crystal & space group & theory & formation energy [eV atom⁻¹] & lab value \\
\hline
Cu$_{6}$GeZn$_{2}$ & P$\bar{1}$ & r2SCAN & 0.0 & - \\
Cd2Ta2O7 & Fd-3m & HSE06 & -2.3 & - \\
CN$_{2}$V$_{6}$ & P$\bar{3}$1m & r2SCAN & -0.9 & - \\
F$_{9}$O$_{6}$Sb$_{7}$ & Aem2 & r2SCAN & -2.0 & - \\
Co3PdTe8 & C2/m & r2SCAN+rVV10 & -0.2 & - \\
MgTa2N4 & Cmcm & HSE06 & -1.1 & - \\
Ni$_{7}$PtSi$_{8}$ & P$\bar{1}$ & PBEsol & -0.6 & - \\
Ba$_{2}$CuO$_{3}$ & Immm & r2SCAN+U & -2.2 & - \\
HfSe$_{5}$ & Cmcm & r2SCAN+D4 & -0.8 & - \\
Ag$_{2}$CdIn$_{2}$Sn & Fmm2 & r2SCAN+rVV10 & 0.0 & - \\
beta-distrontium silicate & P2$_{1}$/c & r2SCAN & -3.3 & formation enthalpy -2329 kJ/mol, or -3.448 eV/atom (monoclinic) \\
GeMoO$_{4}$ & I4$_{1}$md & HSE06 & -1.7 & - \\
C$_{4}$Sc$_{5}$Ta & C2/m & r2SCAN & -0.7 & - \\
Ni$_{3}$Zn & I4/mmm & r2SCAN & -0.1 & - \\
C$_{3}$KN$_{3}$O$_{4}$ & P2$_{1}$/m & r2SCAN & -0.5 & - \\
As$_{2}$In$_{2}$SeZn & Imm2 & r2SCAN & -0.5 & - \\
C$_{5}$Zr$_{6}$ & C2/m & r2SCAN & -1.0 & - \\
TiW7 & P4/mmm & r2SCAN+rVV10 & -0.1 & - \\
Fe$_{3}$GaTa$_{2}$ & P6$_{3}$/mmc & r2SCAN & -0.2 & - \\
AlU$_{2}$ & C2/m & r2SCAN & -0.1 & - \\
NTi$_{6}$ & R$\bar{3}$ & r2SCAN & -0.6 & - \\
La$_{3}$Pd$_{5}$Si & Imma & r2SCAN & -0.9 & - \\
Be$_{4}$KP$_{3}$ & P4/mmm & r2SCAN & -0.5 & - \\
SrLa5Se8 & I-4 & r2SCAN+rVV10 & -2.4 & - \\
Au$_{2}$Na$_{3}$Pb & Fmm2 & r2SCAN & -0.3 & - \\
In$_{16}$O$_{40}$SnSr$_{15}$ & P1 & r2SCANh & -2.3 & - \\
InMg$_{2}$ & P$\bar{6}$2m & r2SCAN & -0.1 & - \\
Tc$_{2}$TlZr$_{3}$ & P4/mmm & r2SCAN & -0.4 & - \\
Ag$_{12}$In$_{12}$OsSe$_{36}$Zn$_{11}$ & Cm & r2SCAN+rVV10 & -0.5 & - \\
Ba24Ge7WO40 & I-4m2 & r2SCANh & -2.7 & - \\
Cu$_{16}$GaO$_{24}$Sr$_{7}$ & P1 & r2SCAN+U & -1.5 & - \\
N$_{27}$Sc$_{18}$Y$_{8}$Zn & P3m1 & r2SCANh & -2.0 & - \\